Computed values

Si at the fcc Cu Σ27(115)[1-10] symmetric tilt grain boundary, areal solute density 1/1.00 nm⁻² | RPBE (remark: only its sign in r2SCAN was checked against measurements) | effect of solute on work of separation, per solute atom, Rice-Wang (positive = cohesion-enhancing, negative = embrittling), without solute rearrangement to other surface sites: 0.01 eV